Simulation summary

formula; space group; system; functional; result
orthorhombic Pd₃Au₄(010) slab; Immm; 5.9 Å thick film; DFT-r2SCAN; specific surface energy 1.49 J/m2
AgBi2F8; C2/m; -; DFT-HSE06; electronic density of states near the Fermi level (within about 0.4 eV) 0.098 states/eV per atom